DFT results

With QSGW, we obtain for CsRbSn2O3 (R-3m) a computed band-gap energy of 2.89 eV.
Calculations on Cs₃RbTe₂ (P4̄m2) with optPBE-vdW yield a computed band-gap energy of 1.61 eV.